DFT results

* Fe2AlGe in P4/mmm: DFT-r2SCAN average partial charge on iron by Bader partitioning -0.72 e, average partial charge on aluminum by Bader partitioning 1.66 e, average partial charge on germanium by Bader partitioning -0.23 e
* NiRh2Ir2 in Immm: DFT-r2SCAN average partial charge on nickel by Bader partitioning 0.30 e, average partial charge on rhodium by Bader partitioning 0.04 e, average partial charge on iridium by Bader partitioning -0.19 e
* SrAu2Sn2 in P21/m: DFT-r2SCAN average partial charge on strontium by Bader partitioning 1.46 e, average partial charge on gold by Bader partitioning -1.03 e, average partial charge on tin by Bader partitioning 0.30 e
* CuGaSeS in Cc: DFT-r2SCAN average partial charge on copper by Bader partitioning 0.48 e, average partial charge on gallium by Bader partitioning 1.18 e, average partial charge on selenium by Bader partitioning -0.75 e, average partial charge on sulfur by Bader partitioning -0.91 e
* K3PbS3 in C2/m: r²SCAN+rVV10 average partial charge on potassium by Bader partitioning 0.82 e, average partial charge on lead by Bader partitioning 0.86 e, average partial charge on sulfur by Bader partitioning -1.11 e
* Na2PbPaCl8 in P2/m: r²SCAN+rVV10 average partial charge on sodium by Bader partitioning 0.89 e, average partial charge on lead by Bader partitioning 1.36 e, average partial charge on protactinium by Bader partitioning 2.51 e, average partial charge on chlorine by Bader partitioning -0.70 e
* CmPdCuSi2 in I-4m2: DFT-r2SCAN Bader partial charge averaged over Cm sites 1.48 e, average partial charge on palladium by Bader partitioning -0.90 e, average partial charge on copper by Bader partitioning -0.16 e, average partial charge on silicon by Bader partitioning -0.21 e
* Sc2Ni3Ge5 in Cmc21: DFT-r2SCAN average partial charge on scandium by Bader partitioning 1.55 e, average partial charge on nickel by Bader partitioning -0.55 e, average partial charge on germanium by Bader partitioning -0.29 e